DFT results

Cu2LiCsBr4 (I222); GGA-PBEsol; lowest optical phonon at the zone centre (negative if imaginary) 14.77 cm⁻¹
Ti5In (Amm2); MACE-MPA-0 (machine-learned potential); lowest optical phonon at the zone centre (negative if imaginary) 56.13 cm⁻¹
SnAgPd4 (C2/m); PET-OMAD-S (machine-learned potential); lowest optical phonon at the zone centre (negative if imaginary) 101.3 cm⁻¹
Ni2FeMn (Pmmm); PET-OMat-S (machine-learned potential) (remark: not the ground state; doubtful: it relaxed to a cell whose proportions differ from the given one's by over 8%); lowest optical phonon at the zone centre (negative if imaginary) 144.6 cm⁻¹
CuAg6 (R-3m); GGA-PBEsol; lowest optical phonon at the zone centre (negative if imaginary) 34.69 cm⁻¹
Sn4SbP2 (R-3m); GGA-PBEsol; lowest optical phonon at the zone centre (negative if imaginary) 57.05 cm⁻¹
Zr4PdAu (P4/mmm); GGA-PBEsol; lowest optical phonon at the zone centre (negative if imaginary) 60.94 cm⁻¹
Al4CuAg (P3m1); EAM (force field); lowest optical phonon at the zone centre (negative if imaginary) 55.97 cm⁻¹
CrCo3 (I4/mmm); r²SCAN (remark: doubtful); lowest optical phonon at the zone centre (negative if imaginary) 213.9 cm⁻¹
SrGe2 (R-3m); GGA-PBEsol; lowest optical phonon at the zone centre (negative if imaginary) 72.37 cm⁻¹
Au3Sc (Pmmn); WC; lowest optical phonon at the zone centre (negative if imaginary) 62.85 cm⁻¹
AgCu (Cmmm); EAM (force field); lowest optical phonon at the zone centre (negative if imaginary) 78.17 cm⁻¹
CoPtGe (P3m1); GGA-PBEsol; lowest optical phonon at the zone centre (negative if imaginary) 90.93 cm⁻¹
Zn2HgSSe2 (I-4m2); Stillinger-Weber (force field); lowest optical phonon at the zone centre (negative if imaginary) 74.07 cm⁻¹
Co2Hf3Si4 (C2/m); MACE-MPA-0 (machine-learned potential); lowest optical phonon at the zone centre (negative if imaginary) 81.23 cm⁻¹
MoW2Ta (F-43m); PET-OMat-S (machine-learned potential); lowest optical phonon at the zone centre (negative if imaginary) 165.5 cm⁻¹
Nb2NiAl3 (P63/mmc); PET-OMat-S (machine-learned potential); lowest optical phonon at the zone centre (negative if imaginary) 130.6 cm⁻¹
Al5Co6Ta (Cmmm); EAM (force field); lowest optical phonon at the zone centre (negative if imaginary) -48.73 cm⁻¹
Cd3SSeTe (P63mc); PET-OMAD-S (machine-learned potential); lowest optical phonon at the zone centre (negative if imaginary) 11.86 cm⁻¹
PtRu4Sc5 (P4/mmm); GGA-PBEsol; lowest optical phonon at the zone centre (negative if imaginary) 47.99 cm⁻¹
Al4NiSc2Si2 (I4/mmm); GGA-PBEsol; lowest optical phonon at the zone centre (negative if imaginary) 113.1 cm⁻¹
Sn6V6Hf (P6/mmm); PET-MAD-S 1.6 (machine-learned potential); lowest optical phonon at the zone centre (negative if imaginary) 61.98 cm⁻¹
Co3Fe2Mn2 (I4/mmm); PET-OMat-S (machine-learned potential); lowest optical phonon at the zone centre (negative if imaginary) 121.0 cm⁻¹
La2InGa (P4/mmm); GGA-PBEsol; lowest optical phonon at the zone centre (negative if imaginary) 76.28 cm⁻¹
Fe3RuY2 (P63/mmc); PET-OMat-S (machine-learned potential); lowest optical phonon at the zone centre (negative if imaginary) 78.06 cm⁻¹
AlZnAuSc (F-43m); GGA-PBEsol; lowest optical phonon at the zone centre (negative if imaginary) 105.8 cm⁻¹
FeCr4 (C2/m); r²SCAN (remark: doubtful); lowest optical phonon at the zone centre (negative if imaginary) 175.2 cm⁻¹
Ag4Au5Pt (P4/mmm); EAM (force field); lowest optical phonon at the zone centre (negative if imaginary) 26.15 cm⁻¹
Ga2Zn3Ag3 (C2/m); PET-OMAD-S (machine-learned potential) (remark: doubtful: it relaxed to a cell whose proportions differ from the given one's by over 8%); lowest optical phonon at the zone centre (negative if imaginary) 45.68 cm⁻¹
ZnAg6Ca2 (P-3m1); GGA-PBEsol; lowest optical phonon at the zone centre (negative if imaginary) 63.95 cm⁻¹
ScIn2N3 (P-3m1); MACE-MPA-0 (machine-learned potential); lowest optical phonon at the zone centre (negative if imaginary) 91.64 cm⁻¹
CuAgYLa (P4mm); GGA-PBEsol; lowest optical phonon at the zone centre (negative if imaginary) 69.76 cm⁻¹